formula; case; method; remark; log10 of the net rate per site in s⁻¹, ignoring competing reactions (150 °C); log10 of the net rate per site in s⁻¹, ignoring competing reactions (250 °C); log10 of the net rate per site in s⁻¹, ignoring competing reactions (350 °C); log10 of the net rate per site in s⁻¹, ignoring competing reactions (450 °C)
amorphous SiO2 with 4.1 OH per nm²; reaction OH* + Hthd → thd* + H2O (Hthd = 2,2,6,6-tetramethyl-3,5-heptanedione (enol)), 1.45 nm² cell, gas at 10 Pa; transition-state theory on r2SCAN+rVV10; "this method missed its lab check on sticking probabilities; one patch of a glass that a learned potential made; the slab has a lower form"; -2.7; -2.6; -2.6; -2.6